DFT results

When Ga3Al2P4Sb(010) surface (Imm2, no. 44) (4.0 Å thick) is calculated with PBEsol, the specific surface energy is 0.67 J m-2.

When the (10-10) surface of FrRb2Br3 (P-3m1) (8.6 Å film) is calculated with r²SCAN, the specific surface energy is 0.30 J m-2.

When Y3RhIn2Al3(10-10) surface (P-62m, no. 189) (12.3 Å thick) is calculated with r²SCAN, the specific surface energy is 1.23 J m-2.

When CaMgPt2Al(100) surface (I-4m2, no. 119) (12.3 Å thick) is calculated with r²SCAN+D3(BJ) (remark: doubtful: it includes the strain energy of another functional's geometry), the specific surface energy is 1.40 J m-2.

We ran HSE06 on the (010) surface of MgCu2SiSe3Te (Cm) (12.2 Å film) and found that its specific surface energy is 0.46 J m-2.

When Rb2NaAs(11-20) surface (P6_3/mmc, no. 194) (10.8 Å thick) is calculated with PBEsol, the specific surface energy is 0.28 J m-2.

When ScNi(110) surface (Pm-3m, no. 221) (8.8 Å thick) is calculated with LDA, the specific surface energy is 1.52 J m-2.

When the (0001) surface of Ni2Sn3 (R-3c) (10.9 Å film) is calculated with LDA, the specific surface energy is 1.62 J m-2.

When Y4AgZn(110) surface (P4/mmm, no. 123) (7.5 Å thick) is calculated with r²SCAN, the specific surface energy is 0.99 J m-2.

When La2BiTe(11-20) surface (R-3m, no. 166) (6.9 Å thick) is calculated with r²SCAN+D4, the specific surface energy is 0.96 J m-2.

When the (100) surface of LaPtBN (P4/nmm) (7.6 Å film) is calculated with HSE06 (remark: doubtful: it includes the strain energy of another functional's geometry), the specific surface energy is 1.67 J m-2.

When NbMo2Pt(110) surface (Ama2, no. 40) (10.2 Å thick) is calculated with LDA (remark: doubtful: it includes the strain energy of another functional's geometry), the specific surface energy is 3.04 J m-2.